Calculated properties

crystal & symmetry & case & theory & remark & result & experiment \\
\hline
PtAuCd₂Ge₂ & R3̄m, no. 166 & - & DFT (PBE) & - & atomic volume 21 Å3/atom & - \\
W₂Mo₂Se₃Te₅ & Pm, no. 6 & +1.5% biaxial strain in the (001) plane, other dimensions held & r2SCAN+D3(BJ) & - & average DOS within approximately ±0.4 eV of the Fermi level 0.264 states/eV per atom; strain energy per atom 6.575 meV atom⁻¹; average in-plane stress (tensile positive) 2.825 GPa & - \\
hexagonal CuSe & - & - & MACE-MPA-0 (machine-learned potential) & - & formation energy per atom -0.1 eV atom⁻¹ & formation enthalpy = -39.5 kJ/mol, or -0.205 eV/atom (298 K) \\
Zr2Al3C4 & P63/mmc & - & WC & - & average DOS within approximately ±0.4 eV of the Fermi level 0.113 states/eV per atom & - \\
KLaHf₂O₆ & Amm2, no. 38 & - & DFT (r2SCAN) & - & direction-averaged optical dielectric constant 4.226; polarization-averaged long-wavelength refractive index 2.056 & - \\
InAlP₂ & P3m1, no. 156 & - & DFT (PBE) & without LO-TO splitting & maximum zone-center phonon frequency (no LO-TO splitting) 401 1/cm & - \\
wurtzite InP & - & - & PET-OMat-S (machine-learned potential) & - & isotropic shear modulus μ (Hill approximation) 31.44 GPa; Hill-averaged Young's modulus 79.78 GPa; c11 102.1 GPa; c12 41.34 GPa; c13 27.71 GPa; c33 120.0 GPa & InP (F-43m): shear modulus = 33 GPa, Young's modulus = 89 GPa \\
Ba₂MnCrO₆ & P4/mmm, no. 123 & - & MACE-MPA-0 (machine-learned potential) & not the ground state & K_0 108 GPa & - \\